First-principles data

Task: estimate the optB86b-vdW result for Sc2Cu4AlGa5 (space group Cmmm) (remark: doubtful: it includes the strain energy of another functional's geometry).
Answer: energy of mixing ΔE_mix (reference states: ScCu₂Al₃ and ScCu₂Ga₃, both in space group P6/mmm) -7.756 meV per atom

Q: What does PBEsol+DMFT give for the (100) surface of RuCo2Ni2 (space group C2/m) (10.8 Å film)?
A: The calculated E_gap is 0.00 eV.

Q: What does TM give for neutral Va_Ga (site 5 of 5) in ordered Ga₂.₅Al₀.₅N₂As (space group Cm) (36-atom supercell, elemental reference states) (remark: doubtful: it includes the strain energy of another functional's geometry)?
A: The defect formation enthalpy ΔH_f is 3.10 eV.

Task: estimate the PBEsol result for Hf_Pu in Zn₂Pu (space group Fd-3m) (1-in-8 replacement).
Answer: density of states within about 0.4 eV of the Fermi energy 1.594 states/eV per atom, DOS spin polarization near E_F 65.81 %, net spin magnetic moment per cell 38.39 μ_B and maximum spin magnetic moment on a single atom 5.005 μ_B

Task: estimate the PET-OMat-S (machine-learned potential) result for N_C in In₂Ni₆C (space group P4/mmm) (1-in-4 replacement).
Answer: substitutional energy -0.11 eV

Q: What does HSE06 give for Ge_As in ordered AlP₀.₅As₀.₅ (space group Pca2₁) (1-in-8 replacement)?
A: The calculated largest energy gap near the Fermi level is 0.867 eV and the calculated energy gap between occupied and unoccupied states is 0.000 eV.

Task: estimate the WC result for the (10-10) surface of RuB (space group P63/mmc) (12.3 Å film) (remark: doubtful: it includes the strain energy of another functional's geometry).
Answer: surface formation energy 2.35 J m⁻²

Task: estimate the HSE06 result for SnTi₂PbO₆ (space group Amm2).
Answer: calculated largest energy gap near the Fermi level 2.664 eV and calculated energy gap between occupied and unoccupied states 2.664 eV

Q: What does r2SCAN give for B_C in InTi₄SiC₂ (space group P-6m2) (1-in-8 replacement)?
A: The length of lattice vector a is 3.105 angstrom, the c lattice constant is 13.47 angstrom, the mean dopant–neighbour distance over the 6 closest atoms is 2.163 angstrom and the change in average atomic volume is 0.912 %.

Q: What does LAK give for the K₂HOBr (100) surface (space group P2₁/m) (19.0 Å slab)?
A: The CBM depth below vacuum is 0.91 eV.

Q: What does LDA give for the (100) surface of CaIrSn (space group P4/nmm) (6.6 Å film)?
A: The WF is 3.22 eV.

Task: estimate the HSE06 result for the (110) surface of FeCo2Ga (space group Fm-3m) (8.0 Å film) (remark: doubtful: it includes the strain energy of another functional's geometry).
Answer: surface formation energy 1.88 J m⁻²

Q: What does r2SCAN give for Bi_Sn (site 1 of 2) in Sn₂PbMgTe₄ (space group P2/m) (1-in-8 replacement) (remark: doubtful: the k-mesh, or the interpolation on it, may be too coarse)?
A: The mean dopant–neighbour distance over the 6 closest atoms is 3.250 angstrom.

Task: estimate the r2SCAN result for a (100) film of SnInAu₂Ba (ca. 9 Å thick, outermost gold exchanged for silver).
Answer: WF 3.80 eV

Q: What does r2SCAN give for the AuPd₂V (11-20) surface (space group R3m) (6.9 Å slab)?
A: The surface formation energy is 1.65 J m⁻².

Task: estimate the HSEsol result for neutral Liᵢ in BiScBa₂O₆ (space group R-3) (30 atoms/cell).
Answer: calculated energy gap between occupied and unoccupied states 0.671 eV and maximum spin magnetic moment on a single atom 0.211 μ_B

Q: What does vdW-DF-cx give for a (100) film of MgRh2Zn2 (about 14 Å thick (on the ordered crystal's own axes))?
A: The WF is 3.80 eV.

Q: What does r²SCAN+SOC give for neutral Va_Ge (site 8 of 8) in ordered Sn₀.₃₇₅Si₀.₁₂₅Ge₀.₅ (space group Cm) (48 atoms/cell) (remark: doubtful: a label or description may not fit the structure that was computed)?
A: The density of states within about 0.4 eV of the Fermi energy is 0.153 states/eV per atom.

Task: estimate the HSE06 result for the CdO (001) surface (space group Pm-3n) (11.4 Å slab).
Answer: ⟨d_NN⟩ 2.143 angstrom, geometric slab thickness excluding atomic radii 9.178 angstrom and minimum nearest-neighbour distance 2.097 angstrom

Q: What does PET-MAD-S 1.6 (machine-learned potential) give for neutral Ca_In in In₃Ca (space group P6₃/mmc) (24-atom supercell, Ca-rich conditions)?
A: The defect formation enthalpy ΔH_f is -0.89 eV.

Task: estimate the PBEsol result for neutral Va_O (next to 1 Ca, 1 Mg and 2 Sc) in Sc₄MgCaO₈ (space group R3m) (28-atom supercell, elemental reference states).
Answer: defect formation enthalpy ΔH_f 6.52 eV

Task: estimate the vdW-DF3-opt1 result for ZrHfCN (space group P4mm).
Answer: density of states within about 0.4 eV of the Fermi energy 0.243 states/eV per atom

Q: What does r2SCAN give for As_N (site 2 of 3) in Y₂C₃N₆ (space group C2/m) (x_As = 16.7%)?
A: The calculated largest energy gap near the Fermi level is 1.602 eV and the calculated energy gap between occupied and unoccupied states is 1.602 eV.

Task: estimate the MACE-MPA-0 (machine-learned potential) result for PdCo₃ (space group P6₃/mmc) (remark: without LO-TO splitting).
Answer: highest phonon wavenumber at q = 0 (without LO–TO splitting) 225 cm^-1